{"compound": "tetragonal BiOCl", "space_group": "P4/nmm", "system": "(001) surface", "method": "r²SCAN+D4", "specific surface energy [J/m²]": 0.18}
{"compound": "TiIr", "space_group": "Cmcm", "system": "(111) surface", "method": "PBE", "specific surface energy [J/m²]": 1.94}
{"compound": "Th3Ir(100) surface", "space_group": "Pm-3m, #221", "method": "PBE", "remark": "perhaps lowered by a distortion", "specific surface energy [J/m²]": 0.26}
{"compound": "1H-CaAlSi(20-21) surface", "method": "PBE", "specific surface energy [J/m²]": 0.88}
{"compound": "BaPdP(100) surface", "space_group": "P213, #198", "method": "r2SCAN", "specific surface energy [J/m²]": 0.83}
{"compound": "Ba2Pd(211) surface", "space_group": "Fm-3m, #225", "method": "r²SCAN+rVV10", "specific surface energy [J/m²]": 0.57}
{"compound": "Pd4Pb4GeAs", "space_group": "Cm", "system": "(100) surface", "method": "r²SCAN+rVV10", "specific surface energy [J/m²]": 0.36}
{"compound": "K2BeO2(10-1) surface", "space_group": "P21/c, #14", "method": "r²SCAN+rVV10", "specific surface energy [J/m²]": 0.44}
{"compound": "RhPb", "space_group": "Pm-3m", "system": "(221) surface", "method": "r²SCAN+rVV10", "specific surface energy [J/m²]": 0.71}
{"compound": "NiTi2Te4", "space_group": "C2/m", "system": "(101) surface", "method": "r²SCAN+rVV10", "specific surface energy [J/m²]": 0.47}
{"compound": "Ir2BeSi(111) surface", "space_group": "Fm-3m, #225", "method": "PBE", "specific surface energy [J/m²]": 1.71}
{"compound": "TiRe4OsN2(10-12) surface", "space_group": "P-6m2, #187", "method": "r2SCAN", "specific surface energy [J/m²]": 3.31}
{"compound": "pyrite FeS2(201) surface", "space_group": "Pa-3, #205", "system": "no spin", "method": "r²SCAN+rVV10", "specific surface energy [J/m²]": 1.90}
{"compound": "L12 Hf3Al(110) surface", "method": "PBE", "specific surface energy [J/m²]": 1.98}
{"compound": "Ag2Cd3Cl8(0001) surface", "space_group": "R-3m, #166", "method": "r²SCAN+rVV10", "specific surface energy [J/m²]": 0.10}
{"compound": "Ce2BiN2(001) surface", "space_group": "I4/mmm, #139", "method": "r2SCAN", "specific surface energy [J/m²]": 0.86}
{"compound": "CsCu2S2", "space_group": "I4/mmm", "system": "(101) surface", "method": "PBE", "specific surface energy [J/m²]": 0.24}
{"compound": "ThNi2H2", "space_group": "P6/mmm", "system": "(10-11) surface, no spin", "method": "r²SCAN+rVV10", "specific surface energy [J/m²]": 1.56}
{"compound": "KTa2Se4(0001) surface", "space_group": "P-6m2, #187", "system": "another cut", "method": "PBE", "specific surface energy [J/m²]": 0.45}
{"compound": "Na4Li2SnO5(110) surface", "space_group": "I4mm, #107", "method": "r²SCAN+rVV10", "specific surface energy [J/m²]": 1.20}
{"compound": "CaNiSi2(110) surface", "space_group": "Cmcm, #63", "system": "no spin", "method": "r2SCAN", "specific surface energy [J/m²]": 1.13}
{"compound": "AcZnSi", "space_group": "I41md", "system": "(101) surface", "method": "r2SCAN", "specific surface energy [J/m²]": 1.11}
{"compound": "Pt5Si2(103) surface", "space_group": "I4/mcm, #140", "method": "r2SCAN", "specific surface energy [J/m²]": 1.70}
{"compound": "ScAlCO(21-30) surface", "space_group": "P63mc, #186", "method": "r2SCAN", "specific surface energy [J/m²]": 1.98}
{"compound": "Rb2SnO2(110) surface", "space_group": "P21/c, #14", "method": "r²SCAN+rVV10", "specific surface energy [J/m²]": 0.43}
{"compound": "Sc3AlH", "space_group": "Pm-3m", "system": "(111) surface", "method": "r²SCAN+rVV10", "specific surface energy [J/m²]": 1.34}
{"compound": "beta-MoNi4(110) surface", "system": "no spin", "method": "r2SCAN", "specific surface energy [J/m²]": 2.83}
{"compound": "DyIrSi3(112) surface", "space_group": "I4mm, #107", "method": "r2SCAN", "specific surface energy [J/m²]": 1.41}
{"compound": "SrPdSb(101) surface", "space_group": "Pnma, #62", "method": "r²SCAN+rVV10", "specific surface energy [J/m²]": 0.73}
{"compound": "SrAg2Ge2", "space_group": "I4/mmm", "system": "(112) surface", "method": "PBE", "specific surface energy [J/m²]": 0.67}
{"compound": "CsYZn2Se4(001) surface", "space_group": "C2/m, #12", "method": "r²SCAN+rVV10", "specific surface energy [J/m²]": 0.22}
{"compound": "SrMo2N3(0001) surface", "space_group": "P-6m2, #187", "method": "r²SCAN+rVV10", "specific surface energy [J/m²]": 1.02}